* α-cristobalite SiO₂(101) slab with single (Q3) silanols at a coverage of 4.9 nm⁻², surface O atom (bonded to Si, and to Ta of the adsorbate; 0.1 Å above the adsorbate-free surface's top heavy atom) beside the adsorbed product of the step O-Ta(NMe2)4* + H2O → O-Ta(NMe2)3(OH)* + HNMe2 (earlier: Ta(NMe2)5 binds at O-H and loses NMe2 as HNMe2), adsorbed at an areal density of 0.61/nm²: r2SCAN on r2SCAN+rVV10 geometries (remark: the product may have lower forms) ground-state QTAIM charge of O -1.45 e, Bader charge on O in the core-hole state, including the charge of the hole -0.84 e
* m-hafnium oxide, hafnium interstitial (Hfᵢ), charge state +4: DFT (r2SCAN) O Bader charge (one atom, 4.3 Å from the defect center) -1.31 e